Crystal  Space group  Case  Theory  Remark  Result
rhombohedral Cs₃K₂AuAs₂  #166  neutral antisite Au on the As sublattice, 32-atom cell  HSE06  -  computed widest band gap in the vicinity of the Fermi level 0.710 eV
hexagonal Ti₃Nb₃Ge₂Si  #189  -  PET-OMAD-S (machine-learned potential)  -  heat of formation -0.7 eV/atom
tetragonal Zr₄MnRh₃(110) surface  #123  4.6 Å film  PBEsol  -  computed VBM–CBM gap 0.0 eV
orthorhombic Ba₂Cu₃O₅  #65  neutral vacant O site (site 3 of 3), 50-atom cell  PBEsol  -  density of states within about 0.4 eV of the Fermi energy 0.277 states/eV per atom
Cs₂TlVF₆  -  (110) surface slab, about 13 Å thick, with H for the outermost F  PBEsol  -  electron work function 3.0 eV
LaPdIn4Ga2  P4/mmm  neutral H interstitial, 32-atom cell, from the pure elements  HSE06  doubtful: it includes the strain energy of another functional's geometry  ΔEf 0.8 eV
trigonal LaPtSn  #157  -  r2SCAN  -  density of states within about 0.4 eV of the Fermi energy 0.359 states/eV per atom
tetragonal LuFe₄Ge₂(100) surface  #136  3.5 Å film  HSE12  -  density of states within about 0.2 eV of the Fermi energy 0.289 states/eV per atom; spin polarization near EF -12.50 %; largest single-site spin moment (m_max) 3.096 Bohr magnetons